DFT results

Within r2SCAN+rVV10, an unsupported 2-cation-layer Hf0.5Zr0.5O2 (110) slab cleaved from the tetragonal P42/nmc phase (indices based on a 3.6 × 3.6 × 5.2 Å unit cell, alternating Hf/Zr layers, 2 substitution(s) of 2 F for one O per 26 Å² on each side) (remark: not checked against measurements; the film left that phase as it relaxed, and what it became depends on the search) is found to have an excess stress per surface in the direction of the 5.06 Å cell edge (positive values tensile) of -0.61 N/m, an excess stress per surface transverse to the 5.06 Å cell edge (positive values tensile) of -2.37 N/m and an absolute in-plane excess shear stress per surface parallel to the 5.06 Å cell edge of 0.00 N/m.
Within ωB97M-V with measured sublimation enthalpies and rev-vdW-DF2's formation energy of the solid, the reaction Ni(CH2CHCH2)2(g) + 3 AlH(CH3)2(g) → NiAl3(s) + 6 C2H2(g) + 19/2 H2(g) (remark: this method missed its lab check) is found to have an enthalpy change of the reaction at 298 K of 10.91 eV.
Within r2SCAN+rVV10, cluster of 3 Al atoms on Cu(111) (most stable flat-lying geometry) is found to have a minimum Al–Al distance within the cluster of 2.69 Å, a nearest-neighbour distance to surface Cu of 2.39 Å, a Q_Bader of the cluster of 2.17 e, a μ_spin(cluster), Hirshfeld of 0.0 Bohr magnetons and a cluster–support adhesion energy, E_adh (gas-phase cluster fixed in the adsorbed geometry as reference, positive for binding) of 6.77 eV.
Within HSE06, carbon on nitrogen's site in a stack of monoclinic HfO2(010) sandwiched between TiN(001) electrodes (outermost electrode layer at interface 1, site coordinated by 5 Ti, 9.4×10¹³ cm⁻²) (remark: one site in one model; not checked against measurements) is found to have a formation energy for an electron chemical potential equal to the electrode Fermi level, using graphite and gas-phase N2 molecules as references of 1.89 eV.
The etch step (*O)2SiF2 + COF2(g) → (*O)SiF3 + *OCOF (COF2 breaking the Si-O back bond) on hydroxylated (0001) surface of α-quartz SiO2 with 9.7 geminal Si-OH groups per nm² (A_cell = 1.44 nm²) was studied in r2SCAN+rVV10 (remark: not checked against measurements), where its binding energy of the reactant to the surface (negative if bound) equals -0.45 eV and its reaction energy from separated reactants to product equals 0.52 eV.
Within r²SCAN, an O atom (bonded to 1 In, 2 Ga and 1 Zn at 1.87 to 2.43 Å) in amorphous oxide with a metal composition of In:Ga:Zn = 2:2:1 (quenched, defect-free, sample ID 6) (remark: such values missed their lab check; a learned potential made the glass; the sign means little, as η is near 1) is found to have a NQCC C_Q for ¹⁷O of -3.39 MHz and an asymmetry η_Q of the quadrupole coupling tensor of 0.95.
Within r2SCAN on HSE06 geometries, a N–B defect pair (N_{i}–B_{Ga}) in wurtzite GaN (charge 0, spin 1/2, about Cs symmetry, nucleus: N with 1 N at 1.35 Å, 1 B at 1.50 Å and 1 Ga at 2.17 Å, part of the defect and with the most spin) is found to have a ¹⁴N nuclear quadrupole coupling constant of -4.48 MHz and a Voronoi spin population of the atom of 0.608 electrons.
Within ωB97M-V//ωB97X-D3(BJ), the gas-phase dissociation Mo(C6H6)(CO) → Mo(CO) + C6H6 (remark: not checked against measurements) is found to have a ΔE_diss(0 K) of 2.70 eV.
Within HSE06 on r2SCAN+rVV10 geometries, the tetragonal polymorph of ZrO2 (P42/nmc) with 6.25% of its cation sites taken by Ga and 6.25% by Nb (0 GPa, Zr28Ga2Nb2O64 quasirandom supercell, single configuration) (remark: the same calculation in r2SCAN+rVV10 missed its lab check) is found to have an energy above the polar orthorhombic phase (Pca2_1) of 2.2 meV per formula unit.
Within ωB97M-V//ωB97X-D3(BJ), gaseous CaMe⁻ (anion of: methylcalcium) is found to have a ground-state multiplicity of 1.
Sn2PdLa (Cmcm) (at the r2SCAN equilibrium geometry, lattice constants ordered a < c < b) was studied in r²SCAN, where its resistivity–mean free path product for transport along a, constant-λ approximation equals 16.8 ×10⁻¹⁶ Ω m², its product of bulk resistivity and electron mean free path for current along b, with constant mean free path equals 32.3 ×10⁻¹⁶ Ω m², its product of bulk resistivity and electron mean free path for current along c, with constant mean free path equals 15.3 ×10⁻¹⁶ Ω m² and its resistivity × mean free path (constant MFP, based on direction-averaged conductivity) equals 19.2 ×10⁻¹⁶ Ω m².
Within r2SCAN-D4//ωB97X-D3(BJ), the reaction RuH(CO)3(g) + e⁻ → Ru(CO)3⁻(g) + H(g) (remark: not checked against measurements) is found to have a thermodynamic threshold energy at 0 K of 0.58 eV.
A C atom (bonded to 3 H and C) of intact adsorbed Pt(MeCp)Me3 on (2×2)-O/Ru(0001) (0.25 ML, hcp hollow) (0.99 nm⁻² coverage) was studied in PBEsol ΔSCF on r2SCAN+rVV10 geometries (remark: not checked against measurements; partly dissociated, with a bond stretched by over 18%), where its core-level C 1s binding-energy shift (relative to C bonded to 3 H and C in gaseous Pt(MeCp)Me3, after adding the adsorbate-free surface's work function) equals -0.60 eV.
the Ar–Zr pair (neutral atoms, isolated) (lowest-energy state found, zero impact parameter, as a function of c.m. collision energy) was studied in scalar-relativistic PBE0 (remark: not checked against measurements), where its distance of closest approach at 1000 eV equals 0.550 Å and its distance of closest approach at 3000 eV equals 0.376 Å.
A Zn atom (bonded to 4 O at 1.94 to 2.06 Å) in amorphous In-Ga-Zn oxide (In:Ga:Zn = 4:2:3) (defect-free, quenched sample 6) was studied in r²SCAN (remark: such values missed their lab check; a learned potential made the glass), where its zinc-67 quadrupolar coupling C_Q equals -21.0 MHz and its asymmetry η_Q of the quadrupole coupling tensor equals 0.64.
GaAs (F-43m) with Zn on 6.25% of the Ga sites (1.4×10²¹ cm⁻³) (periodic array of neutral dopants, at the undoped r2SCAN lattice, no spin-orbit coupling) was studied in r²SCAN (remark: not checked against measurements), where its undoped-host L-valley offset E_L − E_c equals 0.411 eV and its L-valley energy shift with respect to the CB edge due to doping equals -0.009 eV.
Ga-site vacancy in a freestanding two-dimensional GaSe monolayer was studied in rev-vdW-DF2, where its most stable charge state for E_F at midgap equals -1 e.
An O atom (bonded to 3 In at 2.07 to 2.13 Å) (the lower in coupling of 2 such) in non-crystalline In2O3 (quenched, defect-free, sample ID 2) was studied in r²SCAN (remark: such values missed their lab check; a learned potential made the glass), where its NQCC C_Q for ¹⁷O equals 4.73 MHz and its asymmetry η_Q of the quadrupole coupling tensor equals 0.20.
Within r2SCAN+rVV10, a surface O atom (bonded to 3 Al, and to Si of the adsorbate; 0.1 Å below the adsorbate-free surface's top heavy atom; one of 3 alike) beside reacted SiH2 (split into Si (on O) and 2 × H (on Al)) on bare, unpassivated (0001) surface of the α polymorph of Al2O3 (0.73 nm⁻² coverage) (remark: other products may be lower) is found to have a length of the shortest oxygen–aluminum bond of 1.89 Å, a largest bond length d(O–Al) of 2.10 Å and a r(O_surf–Si_ads) of 1.80 Å.
Within harmonic transition-state theory on optB88-vdW//rev-vdW-DF2, the decomposition of adsorbed Al(CH3CH(CH3)O)(CH3) to adsorbed Al(CH3) and CH3CH(CH3)O fragments on the Al-terminated (110) surface of γ-TiAl (remark: the same calculation in rev-vdW-DF2 missed its lab check on barriers) is found to have a log10 of the forward rate constant in s⁻¹ at 200 °C of 6.8, a log10 of the forward rate constant in s⁻¹ at 300 °C of 7.7, a log10 of the forward rate constant in s⁻¹ at 400 °C of 8.4 and a log10 k_b (s⁻¹ per site, unit coverages) at 300 °C of 8.9.
the gas-phase dissociation CH2C≡CH⁺ → C2H⁺ + CH2 (parent molecule: propargyl radical) was studied in ωB97M-V//ωB97X-D3(BJ) (remark: not checked against measurements), where its fragmentation energy at 0 K equals 9.26 eV.
Within PBEsol, Pd migration by the interstitial mechanism in diamond cubic Si (Fd-3m) (path: the lowest for long-range travel, charge 0) (remark: the same calculation in r2SCAN missed its lab check) is found to have a ΔV_m (> 0 if the migration barrier rises under compression) of 5.2 Å^3, a ∂E_m/∂ε_biax in the (001) plane, tensile strain positive of -36 meV/%, a lower limit over orientations of the slope of hopping barrier versus tensile strain, uniaxial loading along [110] of -26 meV/% and a max. dE_m/dε over orientations (uniaxial stress ∥ [110], tensile ε > 0) of -8 meV/%.
Ta-doped 2H-MoS2 monolayer (free-standing) with Ta replacing Mo and a neighbouring adsorbed H atom was studied in r2SCAN+rVV10 (remark: the same atoms are lower as another defect; not checked against measurements), where its formation energy when neutral (from bcc Ta, H2 gas and bcc Mo) equals -0.23 eV.
Within HSE06, H interstitial (H_i) near the interface, m-HfO2(001) on a-SiO2 (within monoclinic HfO2 at a distance of 4.7 Å from interface 1, attached to 1 O and 3 Hf in charge states +1 and -1, respectively) (remark: one site in one model; the H stays a proton, with its electrons on the stack's own atoms; this method missed its lab check) is found to have a U_eff = E(q+1) + E(q−1) − 2E(q) at q = 0 of -2.59 eV.